Q: What does PBEsol give for ZnGaInO4 (space group R3m, #160) (under biaxial strain of +2% in the (0001) plane)?
A: The strain energy is 6.973 meV/atom and the mean biaxial stress (tension positive) is 4.790 GPa.

Task: estimate the PBEsol result for TaPO5 (space group C2/c, #15) (-3.6% biaxial strain in (100), no Poisson relaxation).
Answer: strain energy 24.20 meV/atom and mean biaxial stress (tension positive) -8.228 GPa

Task: estimate the PET-OMat-S (machine-learned potential) result for rutile TiO2 (space group P4_2/mnm, #136) (under biaxial strain of -1.2% in the (110) plane).
Answer: strain energy 5.618 meV/atom and mean biaxial stress (tension positive) -7.169 GPa

Task: estimate the r2SCAN result for ordered Ge0.5Si0.5O2 (space group P2, #3) (under uniaxial strain of -0.5% in the [001] direction).
Answer: strain energy 0.066 meV/atom and uniaxial stress (tension positive) -0.311 GPa

Q: What does PBEsol give for SnTiPb2O6 (space group Pmm2, #25) (under biaxial strain of +2.4% in the (001) plane)?
A: The strain energy is 11.02 meV/atom and the mean biaxial stress (tension positive) is 5.660 GPa.

Task: estimate the rigid-ion Morse (force field) result for ordered Mg0.25Zn0.75O (space group Pm, #6) (shear strain of +0.75% between the [001] and [100] directions).
Answer: strain energy 0.086 meV/atom and shearing stress 0.315 GPa

Task: estimate the LDA result for B4P2AsSb (space group Pmm2) (+2% uniaxial strain along [001], other dimensions held).
Answer: strain energy 4.591 meV/atom and uniaxial stress (tension positive) 5.767 GPa

Q: What does PBEsol give for Sn4CdS5 (space group I4/mmm, #139) (+1.5% biaxial strain in (001), no Poisson relaxation)?
A: The strain energy is 4.269 meV/atom and the mean biaxial stress (tension positive) is 2.000 GPa.

Task: estimate the SevenNet-l3i5 (machine-learned potential) result for CoLi2Cl4 (space group Cmmm, #65) (under uniaxial strain of +1.5% in the [010] direction).
Answer: strain energy 0.338 meV/atom and uniaxial stress (tension positive) 0.368 GPa

Task: estimate the SevenNet-l3i5 (machine-learned potential) result for PdNi7Ge7Si (space group Pm) (-0.8% biaxial strain in the (001) plane).
Answer: strain energy 0.697 meV/atom and mean biaxial stress (tension positive) -1.013 GPa

Task: estimate the PBE result for LiBr (space group P6_3/mmc, #194) (-3% biaxial strain in (10-10), no Poisson relaxation).
Answer: strain energy 8.372 meV/atom and mean biaxial stress (tension positive) -2.236 GPa

Q: What does CHGNet 0.3.0 (machine-learned potential) give for GeSi2N4 (space group R3m) (+1.2% uniaxial strain along [1-100])?
A: The strain energy is 1.395 meV/atom and the uniaxial stress (tension positive) is 4.018 GPa.

Task: estimate the GFN1-xTB (tight binding) result for In2PAs (space group Pm) (+0.5% biaxial strain in the (001) plane).
Answer: strain energy 0.421 meV/atom and mean biaxial stress (tension positive) 0.487 GPa

Task: estimate the PBE result for ordered Sn0.5Si0.5O2 (space group Cmmm, #65) (under biaxial strain of +2.4% in the (010) plane).
Answer: strain energy 22.41 meV/atom and mean biaxial stress (tension positive) 14.43 GPa

Task: estimate the GFN1-xTB (tight binding) result for ordered Si0.5Sn0.5 (space group P6_3mc, #186) (under biaxial strain of -0.5% in the (0001) plane).
Answer: strain energy 0.462 meV/atom and mean biaxial stress (tension positive) -0.556 GPa

Q: What does MACE-MPA-0 (machine-learned potential) give for NiPdBaAs2 (space group I-4m2, #119) (under biaxial strain of +1% in the (110) plane)?
A: The strain energy is 0.929 meV/atom and the mean biaxial stress (tension positive) is 0.683 GPa.